Simulation summary

Formula; Case; Theory; Remark; Result
Cl–Si(100)(2×1) with one Si–Cl bond per dimer atom; "C atom (in C4H10Al; bonded to 2 H, C and Al; one of 2 alike) of reacted AlEt3 (split into C4H10AlCl (with Cl from the slab, with no bond to the surface) and C2H5 (on Si)), coverage 0.85 per nm²"; PBEsol ΔSCF on r²SCAN+rVV10 geometries; "its lab check passed, but had no case like this; other products may be lower"; core-level C 1s binding energy (from the vacuum level of the adsorbate-free surface, calibrated to one measured line) 288.46 eV
β-Si3N4(0001) (6.0 NH2/nm², 6.0 NH/nm²); "C atom (in C6H18HfN3; bonded to 3 H and N; one of 6 alike) of the adsorbed product of the step N-H* + HfCp(NMe2)3 → N-Hf(NMe2)3* + CpH, coverage 0.67 per nm²"; PBEsol ΔSCF on r²SCAN+rVV10 geometries; "its lab check passed, but had no case like this; the product may have lower forms"; core-level C 1s binding energy (from the vacuum level of the adsorbate-free surface, calibrated to one measured line) 289.21 eV
α-cristobalite SiO2(101) slab with single (Q3) silanols at a coverage of 4.9 nm⁻²; "C atom (in C7H10HfN; bonded to 3 H and N) of the adsorbed product of the step O-Hf(C5H5)(NMe2)2* → O-Hf(C5H5)(NMeCH2)* + HNMe2 (earlier: HfCp(NMe2)3 binds at O-H and loses NMe2 as HNMe2), coverage 0.61 per nm²"; r²SCAN ΔSCF on r²SCAN+rVV10 geometries; "its lab check passed, but had no case like this; the product may have lower forms"; core-level C 1s binding energy (from the vacuum level of the adsorbate-free surface, calibrated to one measured line) 290.41 eV
a-InGaZnO4 (6.9 OH/nm²); "C atom (in C8H25N4Sn; bonded to 3 H and N; one of 8 alike) of reacted Sn(NMe2)4 (turned into C8H25N4Sn (with H from the slab, on Ga and O)), coverage 0.86 per nm²"; PBEsol ΔSCF on r²SCAN+rVV10 geometries; "its lab check passed, but had no case like this; one small patch, and a learned potential made the glass; the surface is metastable, as it has a lower form; other products may be lower"; core-level C 1s binding energy (from the vacuum level of the adsorbate-free surface, calibrated to one measured line) 290.66 eV
clean (-111) face of HfO2 in the monoclinic phase; C atom (bonded to 3 H and C) of intact adsorbed EtOH, coverage 0.76 per nm²; r²SCAN ΔSCF on r²SCAN+rVV10 geometries; its lab check passed, but had no case like this; core-level C 1s binding energy (from the vacuum level of the adsorbate-free surface, calibrated to one measured line) 290.46 eV
bare Cu(111); "C atom (bonded to 3 H and Sb; one of 3 alike) of intact adsorbed SbMe3, coverage 1.14 per nm²"; r²SCAN ΔSCF on r²SCAN+rVV10 geometries; its lab check passed, but had no case like this; core-level C 1s binding energy (from the Fermi level, calibrated to one measured line) 284.25 eV
(-111)-oriented monoclinic ZrO2 after surface hydroxylation (4.5 × 10¹⁴ OH/cm² in bridging sites); "C atom (in C5H9O2; bonded to 2 O and C) of reacted tBuCOOH (split into C5H9O2 (on Zr) and H (on O)), coverage 0.75 per nm²"; HSE06 ΔSCF on r²SCAN+rVV10 geometries; "its lab check passed, but had no case like this; other products may be lower; less sure, as electrons probably drifted into a level that the hole pulls down"; core-level C 1s binding energy (from the vacuum level of the adsorbate-free surface, calibrated to one measured line) 293.38 eV
bare TiN(100); C atom (bonded to O and 2 C, and to Ti of the surface) of intact adsorbed acetone, coverage 0.86 per nm²; PBEsol ΔSCF on r²SCAN+rVV10 geometries; its lab check passed, but had no case like this; core-level C 1s binding energy (from the Fermi level, calibrated to one measured line) 284.82 eV